Computed values

## tetragonal Ag1 Cu3 Rh2 [P4/mmm], in the unit cell of Rh<sub>2</sub>AgZn<sub>3</sub>
HSE06 hybrid DFT results
calculated band gap: 0.00 eV